formula, space group, method, result
tetragonal Ti₄AlGe (titanium aluminum germanide), "I422, no. 97", HSE06, lowest optical phonon at the zone centre (negative if imaginary) 127.3 cm⁻¹
tetragonal Ru₄RhAl₅ intermetallic, "P4/mmm, no. 123", r²SCAN, volume 13.2 Å³/atom
monoclinic KTl₂InF₄ (potassium thallium indium fluoride), "Pm, no. 6", r²SCAN, computed band gap 2.48 eV
tetragonal LaRhGe (lanthanum rhodium germanide), "P4/nmm, no. 129", r2SCAN+rVV10, computed band gap 0.00 eV